[r2SCAN molecular dynamics] Ru(0001), with a quarter layer of O in hcp hollows (2×2), recoil ejection of Ru from the surface, kick along the outward normal to the Ru atom, which has 9 Ru-Ru bonds to the surface and lies 1.23 Å below the highest atom, 1.01 nm² cell at 0 K, one trajectory after a recoil of 8.108 eV: upward displacement of the Ru atom at 142.87 fs = 3.52 Å, upward displacement of the Ru atom at 181.87 fs = 4.01 Å